Computed values

When RbRhTe2 (space group R3m) is calculated with DFT-PBEsol, the volume is 29 Å3/atom. When RuNiCu₂Al₄ (space group Pmmm) is calculated with DFT-PBEsol, the volume is 13 Å3/atom.